An O atom (bonded to 3 In and 1 Zn; 3.05 Å from the defect) at an O vacancy (charge 0; the missing O was bonded to 1 In, 1 Ga and 2 Zn; nearest metals Ga at 1.5 Å, Zn at 1.5 Å, In at 2.2 Å, Zn at 2.5 Å and Zn at 3.6 Å) in a-InGaZnO₄ (cooling rate 3 K/ps) was studied in LAK on r²SCAN geometries (remark: such values missed their lab check; a learned potential made the glass; the sign means little, as η is near 1), where its ¹⁷O quadrupolar coupling constant C_Q equals -1.43 MHz.